At the rev-vdW-DF2 level, H* on Mo(110) with 9.1 pre-adsorbed C* per nm² (1.75 nm² cell) (remark: this method missed its lab check on clean surfaces; the surface itself rearranges; the layer rearranges into a lower form than its reference; may include a further rebuilding of the surface) shows an E_form (ref. H2(g)) of -1.26 eV.

According to r2SCAN+rVV10//rev-vdW-DF2, Ru(Me-amd)(CO)2 adsorbed on Ru(10-11) (Me-amd: N,N'-dimethylacetamidinate) (remark: the same calculation in rev-vdW-DF2 missed its lab check) has a reaction energy of formation from solid ruthenium and the gases CH4, NH3, H2O and H2 of 5.17 eV.

At the DD-PBE0 level, the +2 charge state of the peroxide created when holes self-trap in amorphous InGaZnO4 with its density lowered to 5.53 g/cm³ (on atoms within a few Å of an O site at the top of the valence band, originally bonded to Zn at 1.92 Å, Zn at 1.93 Å, Zn at 2.03 Å, In at 2.13 Å, Fermi level at the conduction band minimum, against the perfect film) (remark: a learned potential made the glass; not checked against measurements, and a related check on crystals missed; one site in one model) shows an energy of formation for charge state +2 of 4.73 eV.